DFT results

| Compound | Symmetry | Case | Method | Remark | Result |
|---|---|---|---|---|---|
| FePd4 | I4/m | - | r2SCAN meta-GGA | - | shear modulus 54 GPa; Young's modulus 147 GPa |
| cubic lanthanum silicide (La<sub>4</sub>Si<sub>3</sub>) | I-43d | - | r2SCAN+rVV10 | - | volume 28.8 Å³ per atom |
| rhombohedral silver niobium oxide (AgNbO<sub>3</sub>) | R3c | - | HSE06 hybrid DFT | - | magnetic moment 0.00 μB per atom |
| orthorhombic Ti<sub>6</sub>SiN<sub>4</sub> | Cmcm | - | anisotropic Eliashberg theory in r2SCAN | - | superconducting temperature by anisotropic Eliashberg theory in r2SCAN 4.7 K |
| orthorhombic ScSeBr | Pmmn | - | r2SCAN+rVV10 | - | shear modulus 21 GPa; Young's modulus 50 GPa |
| cubic zirconium palladium nitride (Zr<sub>4</sub>Pd<sub>2</sub>N) | Fd-3m | (311) surface plane | r2SCAN meta-GGA | - | surface energy 2.06 J/m² |
| CsBa2SiO4F | I4/mcm | (112) surface | r2SCAN meta-GGA | - | surface energy 0.54 J/m² |
| monoclinic SrGdTiVO<sub>6</sub> | P2<sub>1</sub> | - | r2SCAN+U | without LO-TO splitting | highest zone-center phonon 759 cm⁻¹ |